First-principles data

Formula; Case; Method; Br···Br separation in the transition state, a bond that is broken [Å]; Minimum possible magnitude of the TS imaginary frequency [cm⁻¹]
bare m-WO3(001) surface; etch step Br2(g) → Br (on 1 O) + Br (on 1 W) (Br2 breaking its Br-Br bond), 1.08 nm² cell; r2SCAN+rVV10; 3.07; 97